Simulation summary

GGA-PBEsol run on polar orthorhombic (Pca21) HfO2 with Al on 12.5% of the cation sites and Mo on 6.25% of the cation sites, stress-free, one quasi-random Hf26Al4Mo2O64 cell, single domain, axis 1 the long one and 3 along the polarization as counted from fluorite (remark: not checked against measurements) finished: effective piezoelectric coefficient d33,f of a clamped film along c = -5.58 pm/V
GGA-PBEsol run on polar orthorhombic (Pca21) HfO2 with Si on 6.25% of the cation sites and Ti on 6.25% of the cation sites, stress-free, one quasi-random Hf28Si2Ti2O64 cell, single domain, axis 1 the long one and 3 along the polarization as counted from fluorite (remark: not checked against measurements; the polar phase is strongly distorted) finished: effective piezoelectric coefficient d33,f of a clamped film along c = -6.97 pm/V
HSE run on Ba,W-codoped polar orthorhombic ZrO₂ (Pca2₁) with 3.12% Ba and 3.12% W on the cation sites, stress-free, one quasi-random Zr30BaWO64 cell, single domain, axis 1 the long one and 3 along the polarization as counted from fluorite (remark: not checked against measurements) finished: effective piezoelectric coefficient d33,f of a clamped film along c = -5.60 pm/V
r²SCAN run on polar orthorhombic (Pca21) Hf0.5Zr0.5O2 with Ti on 12.5% of the cation sites, (001) film at -2% biaxial strain, one quasi-random Hf14Zr14Ti4O64 cell, single domain, axis 1 the long one and 3 along the polarization as counted from fluorite (remark: not checked against measurements) finished: clamped-film piezoelectric coefficient d33,f along the film normal = -2.47 pm/V
r²SCAN run on wurtzite GaN with 8.33% Zn and 8.33% Zr on the cation sublattice, (0001) film at +2% biaxial strain, one quasi-random Ga40Zn4Zr4N48 cell, single domain (remark: the same calculation in r2SCAN+rVV10 missed its lab check) finished: clamped-film piezoelectric coefficient d33,f along the film normal = 4.80 pm/V
HSE run on Y,V-codoped polar orthorhombic ZrO₂ (Pca2₁) with 6.25% Y and 6.25% V on the cation sites, stress-free, one quasi-random Zr28Y2V2O64 cell, single domain, axis 1 the long one and 3 along the polarization as counted from fluorite (remark: not checked against measurements; the polar phase is strongly distorted; functionals disagree widely) finished: effective piezoelectric coefficient d33,f of a clamped film along c = -0.83 pm/V
r²SCAN run on polar orthorhombic (Pca21) HfO2 with Sn on 6.25% of the cation sites, (001) film at 0% biaxial strain, one quasi-random Hf30Sn2O64 cell, single domain, axis 1 the long one and 3 along the polarization as counted from fluorite (remark: not checked against measurements) finished: clamped-film piezoelectric coefficient d33,f along the film normal = -4.12 pm/V